DFT results

| compound | symmetry | method | result |
|---|---|---|---|
| Sc2NiB6 | Pbam | DFT (r2SCAN) | mean interband ε2 from 800 to 2500 nm 29 |
| K4InNp3Se8 | R-3m | r²SCAN+rVV10 | energy of formation -1.60 eV/atom |
| Zr5Pd | Cmmm | DFT (r2SCAN) | interband ε2 (3 eV) 14; interband ε2 (5 eV) 10 |
| LiPaBr4 | C2/m | r²SCAN+rVV10 | site moments (Pa) 1.46 μB |
| Zr3Ni2Ru | P4/mmm | DFT (r2SCAN) | plasma frequency 4.40 eV; rms Fermi velocity 4.10 ×10⁵ m/s; resistivity times mean free path 11.3 ×10⁻¹⁶ Ω m²; lowest plasma frequency 3.79 eV; highest plasma frequency 4.67 eV; resistivity times mean free path along best axis 10.1 ×10⁻¹⁶ Ω m² |
| CoNiGa2 | P4/mmm | DFT (r2SCAN) | states at the Fermi level 0.27 per eV per atom |
| Na5CeO4 | C2/m | r²SCAN+U | absorption of a small sphere in water (400 to 700 nm) 6.9 μm²/μm³; absorption of a small sphere in water (700 to 1350 nm) 11 μm²/μm³ |
| Zr4C2SbP | P-6m2 | DFT (r2SCAN) | unscreened plasma energy of free electrons 3.15 eV; least unscreened plasma energy over polarisations 1.36 eV; lowest plasmon 18.63 eV; plasmonic quality −ε1/ε2 at 633 nm 0.14; sunlight absorbed by an opaque piece 44 %; daylight through a 10 nm film 32 % |
| Ba2IrPtAl4 | Amm2 | DFT (r2SCAN) | states at the Fermi level 0.57 per eV per atom |
| Rh3Ir2Pt | P4/mmm | DFT (r2SCAN) | unscreened plasma energy of free electrons 8.02 eV; least unscreened plasma energy over polarisations 7.12 eV; plasmonic quality −ε1/ε2 at 633 nm 0.90; sunlight absorbed by an opaque piece 18 %; daylight through a 10 nm film 10 %; width of hyperbolic range 0.00 eV |
| La2AgGa | P4/mmm | DFT (r2SCAN) | log moment slope with log volume -2.06; hydrostatic bulk modulus 53.7 GPa |
| Zr4Co4Ge7 | I4/mmm | hybrid DFT (HSE06) | computed band gap 0.00 eV |
| Ba2CrHfO6 | I4/mmm | r²SCAN+U shifted to the HSE06 gap | refractive index at long wavelengths 2.23; electronic permittivity 4.96; refractive index at 589 nm 2.37; birefringence at long wavelengths 0.154; birefringence at 589 nm 0.274; onset of direct absorption at 1 per μm 2.34 eV |
| FeRhSbO6 | P-31c | r²SCAN+U | net moment 0.11 μB/atom |
| Cr2Pu5S12 | C2/m | DFT (r2SCAN) | energy above hull 6 meV/atom; cohesive energy 4.80 eV/atom; density 6.61 g/cm³; formation energy with spin-orbit coupling -1.714 eV/atom |
| Y2InGa | P4/mmm | DFT (r2SCAN) | colour CIELAB (L*) 79; colour CIELAB (a*) 1; colour CIELAB (b*) -2; colour CIELAB (C*) 2 |
| CaInGe | C2/m | DFT (r2SCAN) | field gradient Vzz (Ca) 0.84 ×10²¹ V/m²; field gradient's asymmetry (Ca) 0.50; quadrupole coupling size (Ca) 0.826 MHz; highest NQR line (Ca) 0.172 MHz; field gradient Vzz (In) 5.18 ×10²¹ V/m²; field gradient's asymmetry (In) 0.83 |
| Gd2H4Te | R-3m | DFT (r2SCAN) | computed least direct gap 1.88 eV; computed band gap with spin-orbit coupling 1.49 eV |
| CaLaGa3 | Cmcm | DFT (r2SCAN) | nearest neighbours (Ga–Ga) 2.48 Å; nearest neighbours (Ca–Ga) 3.15 Å; nearest neighbours (La–Ga) 3.33 Å |
| SrCuAg | P-6m2 | DFT (r2SCAN) | width of hyperbolic range 0.00 eV; mean interband ε2 from 800 to 2500 nm 18 |
| MgCo4Sn6 | I-42m | DFT (r2SCAN) | elastic constant (C11) 199 GPa; elastic constant (C12) 53.0 GPa; elastic constant (C13) 73.4 GPa; elastic constant (C33) 202 GPa; elastic constant (C44) 70.8 GPa; elastic constant (C66) 37.0 GPa |
| Y8As3PTe4 | R-3m | r²SCAN+rVV10 | permittivity at 633 nm (ε1) 5.7; permittivity at 633 nm (ε2) 4.1 |
| BaNiIrZn | R3m | DFT (r2SCAN) | resistivity times mean free path along worst axis 57.3 ×10⁻¹⁶ Ω m² |
| Fr2ZrBr6 | Fm-3m | r²SCAN+rVV10 | electrons per atom (filled shells, Zr 4d) 2.5; electrons per atom (filled shells, Br 4p) 5.5; band centre from the valence band top (filled shells, Br 4p) -1.24 eV |
| YAu3Al | P21/m | DFT (r2SCAN) | resistivity times mean free path along worst axis 26.4 ×10⁻¹⁶ Ω m² |
| MgPd2Bi | Fm-3m | DFT (r2SCAN) | absorption of a small sphere in water (400 to 700 nm) 15 μm²/μm³; absorption of a small sphere in water (700 to 1350 nm) 6.9 μm²/μm³ |
| MgTi5 | Cm | DFT (r2SCAN) | resistivity times mean free path along worst axis 71.4 ×10⁻¹⁶ Ω m² |
| TiAu3Zn2 | P4/mmm | DFT (r2SCAN) | volume 16.1 Å³/atom |
| CsH3P2O6 | P-1 | DFT (r2SCAN) | elastic constant (C11) 42.0 GPa; elastic constant (C12) 11.3 GPa; elastic constant (C13) 14.8 GPa; elastic constant (C22) 41.2 GPa; elastic constant (C23) 13.0 GPa; elastic constant (C33) 27.2 GPa |
| La2NiTiO6 | R-3 | r²SCAN+U | volume 12.1 Å³/atom |
| TaPCl10 | P-1 | r²SCAN+rVV10 | cohesive energy with spin-orbit coupling 3.31 eV/atom |
| Sr3FeRhO6 | R-3c | r²SCAN+U | nearest neighbours (Rh–O) 2.04 Å; nearest neighbours (Fe–O) 2.10 Å; nearest neighbours (Sr–O) 2.46 Å |